Calculated properties

Crystal; Symmetry; Functional; Lowest q = 0 optical phonon frequency ν_opt (minus sign if imaginary) [cm^-1]
tetragonal Sn2SSe; I41/amd; PBEsol; -44.33